According to N12-SX, tetragonal BeCdGe2P4 (I-4, No. 82) has a theoretical widest gap near the Fermi level of 1.907 eV and a theoretical gap between filled and empty levels of 1.907 eV.
At the PET-OMAD-S+D3(BJ) (machine-learned potential) level, BiSbSeTe2 (P2/m) shows a formation energy of -0.24 eV/atom.